rVV10 gives rhombohedral Sn2ZrS6 (space group R-3) an elastic constant C33 of 32.96 GPa, an elastic constant C44 of 8.60 GPa and a Hill-averaged Poisson ratio of 0.280.

GGA-PBEsol predicts that Rh4NiRuAl6 (space group I4/mmm) has an elastic constant C33 of 314.4 GPa, an elastic constant C44 of 122.5 GPa, a Hill-averaged Poisson ratio of 0.281, a longitudinal wave velocity of the polycrystalline aggregate of 6.654 km s⁻¹, a polycrystalline transverse sound velocity of 3.670 km s⁻¹ and a ΘD (elastic) of 519.1 K.

GGA-PBEsol predicts that tetragonal FeCoScGe2 (space group I-4m2) has an elastic constant C33 of 250.5 GPa, an elastic constant C44 of 65.91 GPa, a Hill-averaged Poisson ratio of 0.306, a longitudinal wave velocity of the polycrystalline aggregate of 5.871 km s⁻¹, a polycrystalline transverse sound velocity of 3.102 km s⁻¹ and a ΘD (elastic) of 423.8 K.

GGA-PBEsol gives Lu4Ti2MgZnN2 (space group I4/mmm) an elastic constant C33 of 211.4 GPa, an elastic constant C44 of 77.45 GPa, a Hill-averaged Poisson ratio of 0.226, a longitudinal wave velocity of the polycrystalline aggregate of 4.892 km s⁻¹, a polycrystalline transverse sound velocity of 2.910 km s⁻¹ and a ΘD (elastic) of 368.4 K.

GGA-PBEsol predicts that rhombohedral AuK2H (space group R-3m) has an elastic constant C33 of 27.94 GPa, an elastic constant C44 of 11.38 GPa, a Hill-averaged Poisson ratio of 0.290, a longitudinal wave velocity of the polycrystalline aggregate of 2.294 km s⁻¹, a polycrystalline transverse sound velocity of 1.247 km s⁻¹ and a ΘD (elastic) of 136.5 K.

GGA-PBEsol predicts that rhombohedral ZnCdMg2O4 (space group R-3m) has an elastic constant C33 of 298.0 GPa, an elastic constant C44 of 65.18 GPa, a Hill-averaged Poisson ratio of 0.295, a longitudinal wave velocity of the polycrystalline aggregate of 6.716 km s⁻¹, a polycrystalline transverse sound velocity of 3.620 km s⁻¹ and a ΘD (elastic) of 552.1 K.

GGA-PBEsol predicts that trigonal TiZrC2 (space group P-3m1) has an elastic constant C33 of 416.1 GPa, an elastic constant C44 of 206.6 GPa, a Hill-averaged Poisson ratio of 0.222, a longitudinal wave velocity of the polycrystalline aggregate of 8.861 km s⁻¹, a polycrystalline transverse sound velocity of 5.297 km s⁻¹ and a ΘD (elastic) of 778.9 K.

GGA-PBEsol gives hexagonal Ga3NiIr2Ti3 (space group P-62m) an elastic constant C33 of 270.5 GPa, an elastic constant C44 of 101.8 GPa, a Hill-averaged Poisson ratio of 0.289, a longitudinal wave velocity of the polycrystalline aggregate of 5.534 km s⁻¹, a polycrystalline transverse sound velocity of 3.015 km s⁻¹ and a ΘD (elastic) of 412.4 K.

LDA predicts that CsHgInBr6 (space group P312) has an elastic constant C33 of 15.83 GPa, an elastic constant C44 of 6.94 GPa, a Hill-averaged Poisson ratio of 0.376, a longitudinal wave velocity of the polycrystalline aggregate of 2.219 km s⁻¹, a polycrystalline transverse sound velocity of 0.989 km s⁻¹ and a ΘD (elastic) of 99.56 K.

GGA-PBEsol predicts that tetragonal Ni4CaAsP2 (space group P4/mmm) has an elastic constant C33 of 234.8 GPa, an elastic constant C44 of 75.68 GPa, a Hill-averaged Poisson ratio of 0.306, a longitudinal wave velocity of the polycrystalline aggregate of 6.047 km s⁻¹, a polycrystalline transverse sound velocity of 3.197 km s⁻¹ and a ΘD (elastic) of 446.3 K.

optPBE-vdW gives tetragonal Ba2HFCl2 (space group P-4m2) an elastic constant C33 of 55.95 GPa, an elastic constant C44 of 19.22 GPa, a Hill-averaged Poisson ratio of 0.291, a longitudinal wave velocity of the polycrystalline aggregate of 3.917 km s⁻¹, a polycrystalline transverse sound velocity of 2.126 km s⁻¹ and a ΘD (elastic) of 246.0 K.

GGA-PBEsol gives tetragonal AuZr4 (space group I4/mmm) an elastic constant C33 of 143.0 GPa, an elastic constant C44 of 62.93 GPa, a direction-averaged ωp of 3.390 eV, an ωp ∥ c of 3.072 eV, an orientation-averaged ρλ product of 16.79 10⁻¹⁶ Ω m² and a (ρλ)_ab of 15.17 10⁻¹⁶ Ω m².

GGA-PBEsol gives rhombohedral PbIn2MgCl6 (space group R3) an elastic constant C33 of 20.80 GPa, an elastic constant C44 of 9.66 GPa, a Hill-averaged Poisson ratio of 0.381, a longitudinal wave velocity of the polycrystalline aggregate of 2.863 km s⁻¹, a polycrystalline transverse sound velocity of 1.257 km s⁻¹ and a ΘD (elastic) of 138.6 K.

GGA-PBEsol predicts that CsIF6 (space group R-3m) has an elastic constant C33 of 14.42 GPa, an elastic constant C44 of 2.48 GPa and a Hill-averaged Poisson ratio of 0.347.

GGA-PBEsol predicts that tetragonal In2Ti6C (space group P4/mmm) has an elastic constant C33 of 180.6 GPa, an elastic constant C44 of 86.87 GPa, a Hill-averaged Poisson ratio of 0.264, a longitudinal wave velocity of the polycrystalline aggregate of 6.199 km s⁻¹, a polycrystalline transverse sound velocity of 3.511 km s⁻¹ and a ΘD (elastic) of 461.9 K.

LDA gives trigonal SnNaAs (space group P3m1) an elastic constant C33 of 39.29 GPa, an elastic constant C44 of 11.18 GPa, a Hill-averaged Poisson ratio of 0.267, a longitudinal wave velocity of the polycrystalline aggregate of 3.461 km s⁻¹, a polycrystalline transverse sound velocity of 1.952 km s⁻¹ and a ΘD (elastic) of 217.3 K.